[DFT-r2SCAN] Cd5S3Se2 (Imm2): computed widest gap near the Fermi level = 1.197 eV, computed gap between filled and empty levels = 1.197 eV
[DFT (LDA)] In5GaAs4Sb2 (Pmm2): computed gap between filled and empty levels = 0.000 eV
[MS0] Ti7Al6 (R-3m), neutral Ti vacancy (14-fold site), 52-atom cell, Ti-rich (remark: doubtful: it includes the strain energy of another functional's geometry): formation energy = 1.98 eV
[DFT-r2SCAN] Zr4Ru5Ga (P4/mmm), neutral Ga vacancy, 40-atom cell: density of states within about 0.4 eV of the Fermi level = 0.354 states/eV per atom
[MACE-MPA-0 (machine-learned potential)] CoAg4Cu3 (P3m1): shear modulus (Hill average) = 35.20 GPa, Young's modulus (Hill average) = 95.05 GPa, elastic constant C11 = 168.8 GPa, elastic constant C12 = 101.3 GPa, elastic constant C13 = 62.14 GPa, elastic constant C33 = 167.4 GPa
[HSEsol] RuPdGa2 (Fm-3m), (110) surface, 8.5 Å thick layer: work function = 4.88 eV
[DFT-HSE06] LaCoZn (P-62m), (10-10) surface, 18.2 Å thick layer: computed band gap = 0.00 eV
[DFT (LDA)] Ca5LaN4 (C2/m), (100) surface, 15.2 Å thick layer: surface energy = 0.68 J/m2